Computed values

Within r²SCAN-D4//rev-vdW-DF2, solid Ti(C13H28N3)(C5H5)2 (C13H28N3 has SMILES CC(C)N=C([N-]C(C)C)N(C(C)C)C(C)C) (crystalline molecular solid, P21/c symmetry, primitive-cell Z = 4) (remark: the same calculation in rev-vdW-DF2 missed its lab check on differences between like compounds) is found to have a sublimation energy excluding zero-point and thermal contributions of 123.1 kJ mol⁻¹, a latent heat of sublimation at 298 K, estimated by subtracting 2RT from the static energy of 118.2 kJ mol⁻¹ and a D4 London dispersion contribution to the sublimation energy (no vibrations) of 85.6 kJ mol⁻¹.
Within PBE0-D4//rev-vdW-DF2, solid Ga(C14H26N3)(Me)2 (C14H26N3 has SMILES CC(C)(C)NCc1ccc(CNC(C)(C)C)[n-]1) (molecular crystal, space group P-1, 2 formula units per primitive cell, hypothetical packing copied from the Al analogue) (remark: the same calculation in rev-vdW-DF2 missed its lab check on differences between like compounds) is found to have a sublimation energy excluding zero-point and thermal contributions of 125.5 kJ mol⁻¹, a latent heat of sublimation at 298 K, estimated by subtracting 2RT from the static energy of 120.5 kJ mol⁻¹ and a D4 London dispersion contribution to the sublimation energy (no vibrations) of 121.8 kJ mol⁻¹.
solid Ti(C10H21N3)(C5H5)2 (C10H21N3 has SMILES CC(C)N=C([N-]C(C)C)[N-]C(C)C) (crystalline molecular solid, P21/c symmetry, primitive-cell Z = 4) was studied in PBE0-D4//rev-vdW-DF2 (remark: the same calculation in rev-vdW-DF2 missed its lab check on differences between like compounds; the crystal's bond lengths may be wrong, to judge by measurements), where its sublimation energy excluding zero-point and thermal contributions equals 105.2 kJ mol⁻¹, its latent heat of sublimation at 298 K, estimated by subtracting 2RT from the static energy equals 100.2 kJ mol⁻¹ and its D4 London dispersion contribution to the sublimation energy (no vibrations) equals 118.2 kJ mol⁻¹.
Within r²SCAN-D4//rev-vdW-DF2, solid Sn(C8H14NS2)2(Me)2 (C8H14NS2 has SMILES CN(C(=S)[S-])C1CCCCC1) (molecular crystal, space group Pnma, Z = 4) (remark: the same calculation in rev-vdW-DF2 missed its lab check on differences between like compounds) is found to have a sublimation energy excluding zero-point and thermal contributions of 167.1 kJ mol⁻¹, a latent heat of sublimation at 298 K, estimated by subtracting 2RT from the static energy of 162.1 kJ mol⁻¹ and a D4 London dispersion contribution to the sublimation energy (no vibrations) of 112.2 kJ mol⁻¹.
the sublimation 1/2 Co2(CO)8(s) → CoC4O4(g) (molecular crystal, space group P21/m, 4 formula units per primitive cell) was studied in rev-vdW-DF2 (remark: this method missed its lab check on differences between like compounds; this functional's sublimation energies depend on the pseudopotentials), where its sublimation energy excluding zero-point and thermal contributions equals 135.1 kJ mol⁻¹ and its latent heat of sublimation at 298 K equals 128.1 kJ mol⁻¹.
Within r²SCAN-D4//rev-vdW-DF2, the sublimation Cu2(C5H10NSe2)4(s) → Cu2(C5H10NSe2)4(g) (C5H10NSe2 has SMILES CCN(CC)C(=[Se])[Se-]) (crystalline molecular solid, P21/c symmetry, primitive-cell Z = 2) (remark: the same calculation in rev-vdW-DF2 missed its lab check on differences between like compounds) is found to have a sublimation energy excluding zero-point and thermal contributions of 246.2 kJ mol⁻¹, a latent heat of sublimation at 298 K, estimated by subtracting 2RT from the static energy of 241.3 kJ mol⁻¹ and a D4 London dispersion contribution to the sublimation energy (no vibrations) of 138.4 kJ mol⁻¹.
Within rev-vdW-DF2, solid La(C11H17)3 (C11H17 has SMILES CCc1c(C)c(C)[c-](C)c1C) (crystalline molecular solid, P1̄ symmetry, primitive-cell Z = 2) (remark: this method missed its lab check on differences between like compounds; this functional's sublimation energies depend on the pseudopotentials) is found to have a sublimation energy excluding zero-point and thermal contributions of 175.7 kJ mol⁻¹, a latent heat of sublimation at 298 K, estimated by subtracting 2RT from the static energy of 170.8 kJ mol⁻¹, a negative of the intermolecular contribution to the lattice energy (−U_inter) of 180.6 kJ mol⁻¹ and a molecular relaxation energy (gas-phase minimum minus isolated molecule at its crystal geometry) of -4.9 kJ mol⁻¹.
the sublimation 1/2 Hf2(C5H12N3)6Cl2(s) → HfC15ClH36N9(g) (C5H12N3 has SMILES CN(C)C(=[N-])N(C)C) (molecular crystal, space group P-1, 1 formula unit per primitive cell) was studied in rev-vdW-DF2 (remark: this method missed its lab check on differences between like compounds; this functional's sublimation energies depend on the pseudopotentials), where its sublimation energy excluding zero-point and thermal contributions equals 210.0 kJ mol⁻¹ and its latent heat of sublimation at 298 K, estimated by subtracting 2RT from the static energy equals 205.0 kJ mol⁻¹.
the sublimation 1/2 Al2(C4H10NO)2(Me)4(s) → AlC6H16NO(g) (C4H10NO has SMILES CNCCC[O-]) (crystalline molecular solid, P21/c symmetry, primitive-cell Z = 2) was studied in r²SCAN-D4//rev-vdW-DF2 (remark: the same calculation in rev-vdW-DF2 missed its lab check on differences between like compounds), where its sublimation energy excluding zero-point and thermal contributions equals 123.6 kJ mol⁻¹ and its latent heat of sublimation at 298 K equals 117.1 kJ mol⁻¹.
Within PBE0-D4//rev-vdW-DF2, the sublimation 2 Sn(Me)3(OH)(s) → Sn2C6H20O2(g) (chain structure, space group P21, an ordered model of a disordered crystal) (remark: the same calculation in rev-vdW-DF2 missed its lab check on differences between like compounds) is found to have a sublimation energy excluding zero-point and thermal contributions of 152.8 kJ mol⁻¹ and a latent heat of sublimation at 298 K of 144.8 kJ mol⁻¹.
the sublimation Cu(O2CtBu)(s) → Cu(O2CtBu)(g) (chain structure, space group P-1, 10 formula units per primitive cell) was studied in rev-vdW-DF2 (remark: this method missed its lab check on differences between like compounds; this functional's sublimation energies depend on the pseudopotentials), where its sublimation energy excluding zero-point and thermal contributions equals 270.4 kJ mol⁻¹ and its latent heat of sublimation at 298 K, estimated by subtracting 2RT from the static energy equals 265.4 kJ mol⁻¹.
solid Zn(C9H16NO)2 (C9H16NO has SMILES CCCCN=C(C)C=C(C)[O-]) (crystalline molecular solid, P1̄ symmetry, primitive-cell Z = 2) was studied in PBE0-D4//rev-vdW-DF2 (remark: the same calculation in rev-vdW-DF2 missed its lab check on differences between like compounds), where its sublimation energy excluding zero-point and thermal contributions equals 128.2 kJ mol⁻¹, its latent heat of sublimation at 298 K equals 124.1 kJ mol⁻¹ and its D4 London dispersion contribution to the sublimation energy (no vibrations) equals 137.2 kJ mol⁻¹.
solid Rh(C6H4F3)(PMe3)(C2H4) (C6H4F3 has SMILES FC(F)(F)[c-]1cccc1) (molecular crystal, space group Pbca, 8 formula units per primitive cell) was studied in r²SCAN-D4//rev-vdW-DF2 (remark: the same calculation in rev-vdW-DF2 missed its lab check on differences between like compounds), where its sublimation energy excluding zero-point and thermal contributions equals 101.4 kJ mol⁻¹, its latent heat of sublimation at 298 K, estimated by subtracting 2RT from the static energy equals 96.5 kJ mol⁻¹ and its D4 London dispersion contribution to the sublimation energy (no vibrations) equals 59.7 kJ mol⁻¹.
Within rev-vdW-DF2, the sublimation 1/2 Ir2(C3H3N2)2(CO)4(s) → IrC5H3N2O2(g) (C3H3N2 has SMILES c1cn[n-]c1) (molecular crystal, space group Pnma, 4 formula units per primitive cell, hypothetical packing copied from the Rh analogue) (remark: this method missed its lab check on differences between like compounds; this functional's sublimation energies depend on the pseudopotentials) is found to have a sublimation energy excluding zero-point and thermal contributions of 194.4 kJ mol⁻¹ and a latent heat of sublimation at 298 K, estimated by subtracting 2RT from the static energy of 189.4 kJ mol⁻¹.
Within rev-vdW-DF2, Cr(C₆H₆)(CO)₃ (solid) (crystalline molecular solid, P21/m symmetry, primitive-cell Z = 2) (remark: this method missed its lab check on differences between like compounds; this functional's sublimation energies depend on the pseudopotentials) is found to have a sublimation energy excluding zero-point and thermal contributions of 101.2 kJ mol⁻¹, a latent heat of sublimation at 298 K of 94.9 kJ mol⁻¹, a negative of the intermolecular contribution to the lattice energy (−U_inter) of 104.7 kJ mol⁻¹ and a molecular relaxation energy (gas-phase minimum minus isolated molecule at its crystal geometry) of -3.5 kJ mol⁻¹.
Within r²SCAN-D4//rev-vdW-DF2, solid In(acac)3 (molecular crystal, space group P21/c, 4 formula units per primitive cell, hypothetical packing copied from the Cr analogue) (remark: the same calculation in rev-vdW-DF2 missed its lab check on differences between like compounds) is found to have a sublimation energy excluding zero-point and thermal contributions of 131.6 kJ mol⁻¹, a latent heat of sublimation at 298 K of 127.3 kJ mol⁻¹ and a D4 London dispersion contribution to the sublimation energy (no vibrations) of 79.5 kJ mol⁻¹.
Within r²SCAN+rVV10//rev-vdW-DF2, solid Zr(C13H15)(C7H7) (C13H15 has SMILES CC(C)(C)[c-]1ccc2ccccc21, C7H7 has SMILES C1=CC=C[CH-]C=C1) (crystalline molecular solid, P21/c symmetry, primitive-cell Z = 4) (remark: the same calculation in rev-vdW-DF2 missed its lab check on differences between like compounds) is found to have a sublimation energy excluding zero-point and thermal contributions of 137.9 kJ mol⁻¹ and a latent heat of sublimation at 298 K, estimated by subtracting 2RT from the static energy of 133.0 kJ mol⁻¹.
solid W(C3H6N2)(CO)5 (C3H6N2 has SMILES [C-]1=[NH+]CCN1) (crystalline molecular solid, P1̄ symmetry, primitive-cell Z = 2) was studied in PBE0-D4//rev-vdW-DF2 (remark: the same calculation in rev-vdW-DF2 missed its lab check on differences between like compounds), where its sublimation energy excluding zero-point and thermal contributions equals 119.2 kJ mol⁻¹, its latent heat of sublimation at 298 K equals 113.1 kJ mol⁻¹ and its D4 London dispersion contribution to the sublimation energy (no vibrations) equals 100.4 kJ mol⁻¹.
Within PBE0-D4//rev-vdW-DF2, solid Ti(C11H20N3)(iPr-guan)(NMe2)2 (C11H20N3 has SMILES CC(C)(C)n1ccn(C(C)(C)C)c1=[N-]) (molecular solid, space group P212121, 4 formula units in the primitive cell) (remark: the same calculation in rev-vdW-DF2 missed its lab check on differences between like compounds) is found to have a sublimation energy excluding zero-point and thermal contributions of 118.4 kJ mol⁻¹, a latent heat of sublimation at 298 K, estimated by subtracting 2RT from the static energy of 113.4 kJ mol⁻¹ and a D4 London dispersion contribution to the sublimation energy (no vibrations) of 142.3 kJ mol⁻¹.
the sublimation 1/2 Ga2(OSiMe3)2Cl4(s) → GaC3Cl2H9OSi(g) (hypothetical molecular crystal isostructural with its aluminum counterpart, space group P21/c, 2 formula units per primitive cell) was studied in PBE0-D4//rev-vdW-DF2 (remark: the same calculation in rev-vdW-DF2 missed its lab check on differences between like compounds), where its sublimation energy excluding zero-point and thermal contributions equals 175.1 kJ mol⁻¹ and its latent heat of sublimation at 298 K equals 169.8 kJ mol⁻¹.
Within rev-vdW-DF2, the sublimation Zr2(C8H13O3)2(OiPr)6(s) → Zr2(C8H13O3)2(OiPr)6(g) (C8H13O3 has SMILES CC([O-])=CC(=O)OC(C)(C)C) (crystalline molecular solid, P1̄ symmetry, primitive-cell Z = 2) (remark: this method missed its lab check on differences between like compounds; this functional's sublimation energies depend on the pseudopotentials) is found to have a sublimation energy excluding zero-point and thermal contributions of 184.5 kJ mol⁻¹, a latent heat of sublimation at 298 K of 181.5 kJ mol⁻¹, a negative of the intermolecular contribution to the lattice energy (−U_inter) of 190.7 kJ mol⁻¹ and a molecular relaxation energy (gas-phase minimum minus isolated molecule at its crystal geometry) of -6.3 kJ mol⁻¹.
solid C8H12GeO8 (SMILES CC(=O)[O][Ge]([O]C(C)=O)([O]C(C)=O)[O]C(C)=O) (hypothetical molecular crystal isostructural with its silicon counterpart, space group P4̄21c, 2 formula units per primitive cell) was studied in PBE0-D4//rev-vdW-DF2 (remark: the same calculation in rev-vdW-DF2 missed its lab check on differences between like compounds), where its sublimation energy excluding zero-point and thermal contributions equals 121.2 kJ mol⁻¹, its latent heat of sublimation at 298 K equals 115.5 kJ mol⁻¹ and its D4 London dispersion contribution to the sublimation energy (no vibrations) equals 93.9 kJ mol⁻¹.
solid In(iPr-guan)2(NMe2) (molecular crystal, space group P21/c, 4 formula units per primitive cell, hypothetical packing copied from the Ga analogue) was studied in r²SCAN+rVV10//rev-vdW-DF2 (remark: the same calculation in rev-vdW-DF2 missed its lab check on differences between like compounds), where its sublimation energy excluding zero-point and thermal contributions equals 138.3 kJ mol⁻¹ and its latent heat of sublimation at 298 K, estimated by subtracting 2RT from the static energy equals 133.4 kJ mol⁻¹.
solid Ti(hmds)(C5H5)Cl2 (molecular crystal, space group P-1, 2 formula units per primitive cell) was studied in r²SCAN+rVV10//rev-vdW-DF2 (remark: the same calculation in rev-vdW-DF2 missed its lab check on differences between like compounds), where its sublimation energy excluding zero-point and thermal contributions equals 124.4 kJ mol⁻¹ and its latent heat of sublimation at 298 K, estimated by subtracting 2RT from the static energy equals 119.4 kJ mol⁻¹.
the sublimation Al2(C2H7N2)2(Me)4(s) → Al2(C2H7N2)2(Me)4(g) (C2H7N2 has SMILES CN(C)[NH-]) (molecular crystal, space group P-1, 1 formula unit per primitive cell, hypothetical packing copied from the Ga analogue) was studied in r²SCAN+rVV10//rev-vdW-DF2 (remark: the same calculation in rev-vdW-DF2 missed its lab check on differences between like compounds), where its sublimation energy excluding zero-point and thermal contributions equals 109.6 kJ mol⁻¹ and its latent heat of sublimation at 298 K equals 103.9 kJ mol⁻¹.
Within PBE0-D4//rev-vdW-DF2, solid Al(C9H22N3Si)(Me)2 (C9H22N3Si has SMILES [CH2-][Si](C)(C)C1N(C)CN(C)CN1C) (crystalline molecular solid, P21/c symmetry, primitive-cell Z = 4) (remark: the same calculation in rev-vdW-DF2 missed its lab check on differences between like compounds) is found to have a sublimation energy excluding zero-point and thermal contributions of 97.4 kJ mol⁻¹, a latent heat of sublimation at 298 K, estimated by subtracting 2RT from the static energy of 92.5 kJ mol⁻¹ and a D4 London dispersion contribution to the sublimation energy (no vibrations) of 99.9 kJ mol⁻¹.
solid Ga(C4H11N)H3 (C4H11N has SMILES CC(C)(C)N) (molecular crystal, space group Pnma, 4 formula units per primitive cell) was studied in PBE0-D4//rev-vdW-DF2 (remark: the same calculation in rev-vdW-DF2 missed its lab check on differences between like compounds), where its sublimation energy excluding zero-point and thermal contributions equals 85.1 kJ mol⁻¹, its latent heat of sublimation at 298 K, estimated by subtracting 2RT from the static energy equals 80.1 kJ mol⁻¹ and its D4 London dispersion contribution to the sublimation energy (no vibrations) equals 57.4 kJ mol⁻¹.
solid Rh(C6H10)(C5H5) (C6H10 has SMILES C=CCCC=C) (molecular crystal, space group Pc, 2 formula units per primitive cell, hypothetical packing copied from the Co analogue, an ordered model of a disordered crystal) was studied in rev-vdW-DF2 (remark: this method missed its lab check on differences between like compounds; this functional's sublimation energies depend on the pseudopotentials), where its sublimation energy excluding zero-point and thermal contributions equals 89.5 kJ mol⁻¹, its latent heat of sublimation at 298 K, estimated by subtracting 2RT from the static energy equals 84.5 kJ mol⁻¹, its negative of the intermolecular contribution to the lattice energy (−U_inter) equals 90.8 kJ mol⁻¹ and its molecular relaxation energy (gas-phase minimum minus isolated molecule at its crystal geometry) equals -1.3 kJ mol⁻¹.
Within r²SCAN+rVV10//rev-vdW-DF2, solid Ga(hmds)(C7H13N)H2 (C7H13N has SMILES C1CN2CCC1CC2) (crystalline molecular solid, P21/c symmetry, primitive-cell Z = 4) (remark: the same calculation in rev-vdW-DF2 missed its lab check on differences between like compounds) is found to have a sublimation energy excluding zero-point and thermal contributions of 129.5 kJ mol⁻¹ and a latent heat of sublimation at 298 K, estimated by subtracting 2RT from the static energy of 124.6 kJ mol⁻¹.
Within PBE0-D4//rev-vdW-DF2, solid SiBr4 (molecular crystal, space group Pa-3, 8 formula units per primitive cell) (remark: the same calculation in rev-vdW-DF2 missed its lab check on differences between like compounds) is found to have a sublimation energy excluding zero-point and thermal contributions of 70.0 kJ mol⁻¹, a latent heat of sublimation at 298 K of 65.1 kJ mol⁻¹ and a D4 London dispersion contribution to the sublimation energy (no vibrations) of 79.0 kJ mol⁻¹.
the sublimation of VF₅ (chain structure, space group Pnma, 8 formula units per primitive cell) was studied in r²SCAN+rVV10//rev-vdW-DF2 (remark: the same calculation in rev-vdW-DF2 missed its lab check on differences between like compounds), where its sublimation energy excluding zero-point and thermal contributions equals 65.3 kJ mol⁻¹ and its latent heat of sublimation at 298 K, estimated by subtracting 2RT from the static energy equals 60.4 kJ mol⁻¹.
solid Ru(C18H24) (C18H24 has SMILES CC(C)C(c1ccc[cH-]1)C([c-]1cccc1)C(C)C) (molecular solid, space group P21, 2 formula units in the primitive cell) was studied in r²SCAN+rVV10//rev-vdW-DF2 (remark: the same calculation in rev-vdW-DF2 missed its lab check on differences between like compounds), where its sublimation energy excluding zero-point and thermal contributions equals 131.1 kJ mol⁻¹ and its latent heat of sublimation at 298 K, estimated by subtracting 2RT from the static energy equals 126.1 kJ mol⁻¹.